Calculated properties

We ran DFT-LDA on Mg₂CeCu₉ [P6₃/mmc, No. 194] and found that its formation enthalpy is -0.1 eV/atom.

When GaN [P-6m2, No. 187] is calculated with PBEsol+D3(BJ) (remark: doubtful: it includes the strain energy of another functional's geometry), the formation enthalpy is 0.2 eV/atom. Experimentally, GaN (P63mc) has a formation enthalpy of -37.7 kcal/mol (N2 equilibrium pressure).

When Co2NiIn [I4/mmm] is calculated with rSCAN (remark: doubtful: it includes the strain energy of another functional's geometry), the formation enthalpy is 0.1 eV/atom.

We ran rVV10 on Ge₂SbInSe₅ [P3m1, No. 156] and found that its formation enthalpy is -0.3 eV/atom.

We ran TPSS on NiCoSi₂ [P4/mmm, No. 123] and found that its formation enthalpy is -0.4 eV/atom.

We ran GGA-PBE on Pb₂HfTiO₆ [R3m, No. 160] (remark: doubtful: it includes the strain energy of another functional's geometry) and found that its formation enthalpy is -2.4 eV/atom.

We ran r²SCAN+rVV10 on HfTi₂WO₈ [Imm2, No. 44] (remark: doubtful: it includes the strain energy of another functional's geometry) and found that its formation enthalpy is -3.2 eV/atom.

When RbY₂CuS₄ [Cmcm, No. 63] is calculated with PET-MAD-S 1.6 (machine-learned potential), the formation enthalpy is -2.0 eV/atom.

When monoclinic K₂SnCl₆ is calculated with RPBE (remark: doubtful: it includes the strain energy of another functional's geometry), the formation enthalpy is -1.4 eV/atom. Experimentally, K2SnCl6 (Fm-3m) has a formation enthalpy of -1518 kJ/mol, or -1.748 eV/atom (single crystal, 298 K).

When SrPbTe2 [R-3m] is calculated with GGA-PBE, the formation enthalpy is -1.1 eV/atom.

When PdWS2Se2 [P2/m] is calculated with DFT-LDA, the formation enthalpy is -0.4 eV/atom.

When CdZnNCl [P3m1, No. 156] is calculated with r²SCAN+D3(BJ) (remark: doubtful: it includes the strain energy of another functional's geometry), the formation enthalpy is -0.2 eV/atom.

We ran GGA-PBEsol on Ag₂InTaO₅ [P4mm, No. 99] (remark: doubtful: it includes the strain energy of another functional's geometry) and found that its formation enthalpy is -1.3 eV/atom.

When Mn₃Ni₃AsP₂ [P-62m, No. 189] is calculated with GGA-PBE (remark: not the ground state), the formation enthalpy is -0.4 eV/atom.

We ran r²SCAN+rVV10 on Sr₄Bi₂O [I4/mmm, No. 139] (remark: doubtful: it includes the strain energy of another functional's geometry) and found that its formation enthalpy is -1.7 eV/atom.

We ran GGA-PBE on HfTiNbVN₄ [P2/m, No. 10] and found that its formation enthalpy is -1.6 eV/atom.

We ran GGA-PBE on Co₆ZrSiGe₅ [P6mm, No. 183] (remark: doubtful: it includes the strain energy of another functional's geometry) and found that its formation enthalpy is -0.3 eV/atom.

When CsCl-type CsBr [Pm-3m, No. 221] is calculated with r²SCAN, the formation enthalpy is -2.1 eV/atom. In experiments on it, the formation enthalpy is -400 kJ/mol (298 K).

When LaMnPS [P4/nmm, No. 129] is calculated with MACE-MPA-0 (machine-learned potential) (remark: doubtful: it relaxed to a cell whose proportions differ from the given one's by over 8%), the formation enthalpy is -1.1 eV/atom.

We ran r²SCAN+D3(BJ) on NbPtSe4 [P2/m] and found that its formation enthalpy is -0.6 eV/atom.

When MoS [P6₃/mmc, No. 194] is calculated with GGA-PBE (remark: doubtful: it includes the strain energy of another functional's geometry), the formation enthalpy is -0.1 eV/atom.

We ran PET-MAD-S 1.6 (machine-learned potential) on Mg3Cd3SeTe5 [P3m1] and found that its formation enthalpy is -0.9 eV/atom.

When TiTaO₄ [I4₁md, No. 109] is calculated with GGA-PBEsol, the formation enthalpy is -3.0 eV/atom.

When PdNi₃ [Pmmm, No. 47] is calculated with SevenNet-0 (machine-learned potential), the formation enthalpy is 0.1 eV/atom.